Simulation summary

When Co3Al2 [R-3m] is calculated with r2SCAN+rVV10, the electronic DOS in a window of about ±0.2 eV centered on the Fermi energy is 0.587 states/eV per atom, the spin polarisation in the vicinity of the Fermi level is -36.00 % and the maximum spin magnetic moment on a single atom is 1.295 μ_B.

When Sc2N [P63mc] (+1.2% (11-20) biaxial strain) is calculated with PBEsol (remark: without LO-TO splitting), the top zone-centre optical mode is 470 cm-1.

When Nb2Ni3RhAl6 [I4mm] (at a pressure of 5 GPa) is calculated with r²SCAN, the a-axis lattice constant is 4.054 Å, the c lattice constant is 19.36 Å, the D_calc is 6.540 g/cm³, the average nearest-neighbor distance is 2.528 Å, the shortest Ni nearest-neighbour distance is 2.448 Å and the maximum first-shell bond length around nickel is 2.512 Å.

We ran HSE06 on V2H [C222] (remark: without LO-TO splitting) and found that its top zone-centre optical mode is 1598 cm-1.